DFT results

- orthorhombic Na<sub>2</sub>TiSiS<sub>5</sub> in Cmc2<sub>1</sub>: r²SCAN m<sub>e</sub>*[100] 0.79 m0, m<sub>e</sub>*[001] 6.8 m0